When the (110) facet of CsCl-type CaPd [Pm-3m] (12.3 Å thick) is calculated with r²SCAN-L, the vacuum work function is 3.07 eV.
We ran HSE06 hybrid DFT on a neutral vacancy on the selenium sublattice ($\mathrm{V_{Se}}$) (site 1 of 4) in Mg$_2$PbSnSe$_4$ [Pmm2] (calculated in a cell of 32 atoms) and found that its computed widest band gap in the vicinity of the Fermi level is 0.712 eV and its computed E$_{gap}$ (HOMO-LUMO) is 0.712 eV.
When SC16 gallium arsenide is calculated with PBEsol+D3(BJ), the computed E$_{gap}$ (HOMO-LUMO) is 0.000 eV.
When a neutral native phosphorus interstitial ($\mathrm{P_{i}}$) in InGaAlP$_3$ [P1] (calculated in a cell of 24 atoms) is calculated with r2SCAN meta-GGA, the displacement d$_{max}$ of the most displaced host atom is 1.095 Å.
We ran r2SCAN meta-GGA on BaSr$_3$Zn$_2$ [C2/m] and found that its near-Fermi-level density of states (DOS, window half-width ≈ 0.4 eV) is 1.133 states/eV per atom.
We ran MACE-MPA-0+D3(BJ) (machine-learned potential) on Nb$_2$Sn$_3$S$_6$Se$_4$ [Cm] and found that its lowest optical-branch frequency at the BZ center (negative for an imaginary mode) is -63.06 cm⁻¹.
We ran MACE-MPA-0 (machine-learned potential) on TaNbN$_2$ [P3m1] and found that its E$_f$ is -1.10 eV/atom.
We ran BEEF-vdW on phosphorus substituting for oxygen ($\mathrm{P_{O}}$) (next to 6 Sr) in BaSr$_3$O$_4$ [Pm-3m] (1 of 16 replaced) and found that its ΔE$_{sub}$ is 5.59 eV.
We ran HSE06 hybrid DFT on a (100) film of CaAuGa (about 8 Å thick (on the ordered crystal's own axes), with Sr for the outermost Ca) and found that its vacuum work function is 2.50 eV.
We ran HSE06 hybrid DFT on boron substituting for germanium ($\mathrm{B_{Ge}}$) in GeAs$_2$Te$_4$ [R-3m] (1 of 4 replaced) (remark: doubtful: it includes the strain energy of another functional's geometry) and found that its ΔE$_{sub}$ is 2.07 eV.
We ran PBEsol+U on a neutral Ti-on-Hf antisite in Hf2TiGeO8 [P2/m] (24-atom cell) and found that its computed widest band gap in the vicinity of the Fermi level is 2.063 eV and its computed E$_{gap}$ (HOMO-LUMO) is 2.063 eV.
We ran PET-MAD-S 1.6 (machine-learned potential) on the (10-10) facet of Zr$_3$CuAl$_3$Si$_2$ [P-62m] (17.4 Å thick) and found that its E$_{surf}$ is 1.77 J/m2.
When Ta$_3$Nb$_5$C$_4$N$_4$ [Cm] is calculated with HSE06 hybrid DFT (remark: doubtful: the cell isn't fully relaxed), the near-Fermi-level density of states (DOS, window half-width ≈ 0.4 eV) is 0.310 states/eV per atom.
We ran r2SCAN meta-GGA on MgZr$_3$N [Cmcm] and found that its cell length a is 3.322 Å, its lattice parameter b is 12.18 Å and its cell length c is 9.233 Å.
When a neutral vacancy on the tin sublattice ($\mathrm{V_{Sn}}$) (site 2 of 4) in AuCu$_5$Sn$_4$Bi$_2$ [P3m1] (calculated in a cell of 36 atoms) is calculated with r2SCAN meta-GGA, the near-Fermi-level density of states (DOS, window half-width ≈ 0.4 eV) is 0.371 states/eV per atom.
When trivanadium heptoxide [Pmmn] is calculated with r²SCAN+D3(BJ), the cell length a is 5.371 Å, the lattice parameter b is 10.54 Å and the cell length c is 4.286 Å.
When a neutral In vacancy (next to 3 As and 1 P) in In2PAs [Pca21] (32-atom cell) is calculated with r2SCAN meta-GGA, the average outward relaxation of the first-neighbor shell around the defect is -0.369 Å and the displacement d$_{max}$ of the most displaced host atom is 0.822 Å.
We ran HSE06 hybrid DFT on a (010) slab of Cs$_4$RuO$_4$ (≈13-Å-thick layer with the outermost O substituted by S, indices in the ordered crystal's lattice basis) (remark: doubtful) and found that its conduction band minimum below the vacuum level is 2.13 eV.
We ran r2SCAN meta-GGA on Tl$_2$SeI$_4$ [I4/mmm] and found that its CBM effective mass is 0.46 mₑ.
When the (100) facet of Nb$_2$Si [I4/mcm] (6.1 Å thick) is calculated with MVS, the near-Fermi-level density of states (DOS, window half-width ≈ 0.2 eV) is 1.406 states/eV per atom.
When a neutral vacancy on the arsenic sublattice ($\mathrm{V_{As}}$) (site 2 of 3) in Ga$_2$AlAs$_3$ [Cc] (48-atom host supercell, chemical potentials taken from the elemental phases) is calculated with PET-MAD-S 1.6+D3(BJ) (machine-learned potential), the E$_{form}$ is 3.73 eV.
We ran r2SCAN meta-GGA on the (100) facet of Ti$_2$Ag [I4/mmm] (5.8 Å thick) and found that its E$_{surf}$ is 1.94 J/m2.
We ran vdW-DF-C09 on the (100) facet of PdTl$_2$Br$_2$Cl$_4$ [I4/mmm] (10.4 Å thick) and found that its valence band maximum below the vacuum level is 6.86 eV.
When the (100) facet of MgBeSn$_2$As$_4$ [I-4] (11.6 Å thick) is calculated with HSE06 hybrid DFT, the computed band gap is 1.24 eV.